Simulation summary

1. monoclinic HfO2 (space group P21/c), Rh on Hf's site, net spin 1 μB at charge -4 and 0 μB at charge -5: HSE06 hybrid DFT (remark: one charge is never the lowest (negative U); such barriers missed their lab check, and real ones can be far lower) classical activation energy for electron capture at charge -4, from the CC diagram 0.09 eV, electron capture barrier from Marcus theory (initial charge state -4) 0.06 eV